Crystal; Symmetry; System; Theory; Remark; Result
tetragonal Fe2CaPAs; I4mm; -; LDA; -; density of states within about 0.2 eV of the Fermi energy 0.460 states/eV per atom
tetragonal ordered EuCd0.5Zn0.5; P4/mmm; at 1 GPa; r2SCAN; doubtful; "density of states within about 0.2 eV of the Fermi energy 1.224 states/eV per atom; average band velocity magnitude at E_F 2.472 10⁵ m/s; spin polarization near the Fermi level 59.04 %"